Simulation summary

clean m-HfO2(001), surface Hf atom (bonded to 5 O, and to O of the adsorbate; 0.9 Å below the adsorbate-free surface's top heavy atom) beside intact adsorbed EtOH, adsorbed at a surface density of 0.95 × 10¹⁴ per cm² by PBEsol ΔSCF on r2SCAN+rVV10 geometries (remark: its lab check passed, but had no case like this; the surface is metastable, as it has a lower form; its calibration, in a metal, may not carry over; at best metastable, as a reacted form is lower; less sure for a transition metal in a compound) => EB(Hf 4f7/2) (adsorbate-free surface E_vac = 0, calibrated to one experimental line) 21.87 eV
α-cristobalite SiO2(101) surface with 4.9 single silanol groups per nm², Hf atom (in CH3Cl2HfO; bonded to O and 2 Cl, and to 2 O of the surface) of the adsorbed product of the step O-HfCl3* + MeOH → O-HfCl2(OMe)* + HCl (earlier: HfCl4 binds at O-H and loses Cl as HCl), adsorbed at a surface density of 0.61 × 10¹⁴ per cm² by PBEsol ΔSCF on r2SCAN+rVV10 geometries (remark: its lab check passed, but had no case like this; its calibration, in a metal, may not carry over; the product may have lower forms; less sure for a transition metal in a compound) => EB(Hf 4f7/2) (adsorbate-free surface E_vac = 0, calibrated to one experimental line) 22.42 eV